First-principles data

monoclinic Hg3Cd2STe4 (Cm) by PBEsol0+SOC → theoretical E_gap 0.7 eV
InAl3P2Sb2 (C2) by revPBE0 → theoretical E_gap 2.5 eV
zinc-blende CdS (F-43m), -0.5% biaxial strain in the (110) plane by HSE → theoretical E_gap 1.9 eV [measured: unstrained CdS (cubic, F-43m): band gap = 2.48 eV]
trigonal W4S3Se5 (P3m1), +2.4% biaxial strain in the (0001) plane by LDA (remark: doubtful: the gap is so narrow that the bands may be crossed or inverted) → theoretical E_gap 0.1 eV
hexagonal Mo2PtWS8 (P-6m2) by GFN1-xTB (tight binding) (remark: doubtful: it relaxed to a cell whose proportions differ from the given one's by over 8%) → theoretical E_gap 0.0 eV
tetragonal NaCsI2 (P4/nmm) by optB86b-vdW → theoretical E_gap 3.5 eV
Pb3SnTe4 (R-3m) by HSE → theoretical E_gap 0.9 eV
tetragonal Ag2CaGe2 (I4/mmm), on the lattice of CaNi2Ge2 by GGA-PBEsol → theoretical E_gap 0.0 eV
monoclinic AuPS2 (Pm), +1% biaxial strain in the (100) plane by DD-r2SCANH → theoretical E_gap 1.7 eV
monoclinic SbGa3Se4Te2 (Cm) by HSE → theoretical E_gap 1.5 eV
ZrNb4 (R-3m) by HSE → theoretical E_gap 0.0 eV
KRbAg2O4 (Amm2), at 10 GPa by HSE → theoretical E_gap 2.2 eV
tetragonal HgTl2SiSe4 (I-42m) by HSE → theoretical E_gap 1.4 eV
orthorhombic AlSc2N3 (Immm), -1% uniaxial strain along [001] by GGA-PBEsol → theoretical E_gap 0.4 eV
tetragonal PbCa4Te5 (I4/mmm), at 2 GPa by HSE → theoretical E_gap 1.7 eV
rhombohedral K3SbSe3 (R3m) by HISS → theoretical E_gap 3.2 eV